Calculated properties

Crystal; Space group; System; Theory; Remark; Result
La5C; R-3m; -; r²SCAN; without LO-TO splitting; highest zone-center phonon frequency 340 cm-1
TiAu2; I4/mmm; (100) in-plane biaxial strain of +1.2%; r²SCAN; -; net magnetic moment 0.19 μB/atom
Al2B2P3Sb; R3m; -; HSE06; -; mean electron effective mass 0.36 m_e
ZrAgAu; I4mm; -; r²SCAN; without LO-TO splitting; highest zone-center phonon frequency 192 cm-1
Rb2AsF5; I4mm; -; SCAN+rVV10; doubtful; mean electron effective mass 3.12 m_e
Au3TaS4; P-43m; -; GGA-PBEsol; -; formation energy -0.36 eV/atom
Ti4WZn3; P4/mmm; -; PET-OMat-S (machine-learned potential); -; lowest optical phonon at the zone centre (negative if imaginary) 84.92 cm⁻¹
Mg2Zn4SeTe5; P3m1; -; PBEsol+D3(BJ)+U; -; hole mass (harmonic mean over directions) 0.286 m_e